- phosphosilicate glass (PSG) with P:Si = 1:8 (Si₃₂P₄O₇₄ model), reaction P=O + HCl → P(Cl)-OH of one molecule with one P=O bond, at one 1.45 Å bond picked for a low transition state and for a low product, with the attacked P bonded to 4 O, and the double bond's O to 1 P, at the transition state: r²SCAN+rVV10 (remark: the glass is a bond-switching model; a higher saddle may lie on the way) interatomic distance of the attacked P from the double-bond O 1.54 Å, P···Cl separation of the attacked centre and the guest molecule's Cl 2.71 Å, internuclear distance r from the transferred H to the Cl of the attacking molecule 1.93 Å, d(O_double bond–H_transferred) 1.01 Å